Simulation summary

- Pd6SiY2 (R-3m, rhombohedral): AM05 density of states within about 0.4 eV of the Fermi level 0.378 states/eV per atom
- GeTaV (P-62m, hexagonal): r2SCAN density of states within about 0.4 eV of the Fermi level 0.359 states/eV per atom, spin polarisation near the Fermi level -17.79 %, largest spin moment on one atom 1.364 μB
- Nb3Te (Pm-3n, cubic), As incorporated on the Nb sublattice, 8.33% As: LDA density of states within about 0.4 eV of the Fermi level 0.630 states/eV per atom
- Ga2LaZn5 (Immm, orthorhombic), Al incorporated on the Ga sublattice, 1 in 8: HSE06 density of states within about 0.4 eV of the Fermi level 0.241 states/eV per atom
- Bi3In4 (R-3, rhombohedral): HSEsol density of states within about 0.4 eV of the Fermi level 0.403 states/eV per atom
- Sc2IrCo (Fm-3m), neutral Co vacancy, 32-atom cell: r2SCAN+rVV10 density of states within about 0.4 eV of the Fermi level 0.428 states/eV per atom, spin polarisation near the Fermi level -8.44 %, net spin moment of the cell 2.583 μB, largest spin moment on one atom 1.293 μB
- GaRh2V (P4/mmm, tetragonal), neutral Ga antisite on the Rh site, 32-atom cell: AM05 density of states within about 0.4 eV of the Fermi level 0.650 states/eV per atom
- MoNb2S8Ta (Pmm2, orthorhombic): OFR2 density of states within about 0.4 eV of the Fermi level 0.570 states/eV per atom
- B2FeMn2 (P4/mbm, tetragonal), S incorporated on the B sublattice, 25% S: WC density of states within about 0.4 eV of the Fermi level 0.783 states/eV per atom, spin polarisation near the Fermi level 8.17 %, net spin moment of the cell 12.69 μB, largest spin moment on one atom 2.495 μB
- GaIr3Y2 (R-3m, rhombohedral), Zn incorporated on the Ga sublattice, 1 in 4: vdW-DF-cx density of states within about 0.4 eV of the Fermi level 0.655 states/eV per atom
- Mg5Zn (R32): OFR2 (remark: doubtful) density of states within about 0.4 eV of the Fermi level 0.331 states/eV per atom
- Al2AsSb (C2/m), Ge substituting for Sb, 1 in 18: HSE06 density of states within about 0.4 eV of the Fermi level 0.309 states/eV per atom
- Ca2MgAu4Ga3 (P-4m2): r2SCAN+SOC density of states within about 0.4 eV of the Fermi level 0.420 states/eV per atom
- CuNiRu2 (P4/mmm, tetragonal): WC density of states within about 0.4 eV of the Fermi level 1.278 states/eV per atom
- HfN5TiZr3 (I4mm, tetragonal): HSE06 density of states within about 0.4 eV of the Fermi level 0.301 states/eV per atom
- S3Sc4 (Cmmm, orthorhombic), Te incorporated on the S sublattice (site 1 of 2), 1 in 12: r2SCAN density of states within about 0.4 eV of the Fermi level 0.559 states/eV per atom